| Formula | Symmetry | Theory | Remark | Result |
|---|---|---|---|---|
| orthorhombic ordered Cu2Cd0.5Hg0.5Br4 | Amm2 | DFT-PBEsol | doubtful: the gap is so narrow that the bands may be inverted | me* 0.14 m_0 |
| tetragonal AuGaS2 (gold gallium sulfide) | I-42d | PET-OMat-S+D3(BJ) (machine-learned potential) | - | formation energy from the elements -0.42 eV per atom |
| IrPt3 | P4/nmm | PET-OMat-S (machine-learned potential) | - | formation energy from the elements 0.00 eV per atom |
| AgHg2InSe4 | P1 | GAM | - | formation energy from the elements -0.21 eV per atom |